DFT results

kappa-Fe3AlC (Pm-3m) by r2SCAN (remark: doubtful) -> polycrystalline shear modulus in the Voigt-Reuss-Hill approximation 89.11 GPa, Young's modulus (Voigt–Reuss–Hill average) 228.4 GPa, elastic tensor component C$_{11}$ 351.7 GPa, elastic tensor component C$_{12}$ 85.90 GPa, elastic tensor component C$_{44}$ 67.84 GPa, ν$_H$ 0.282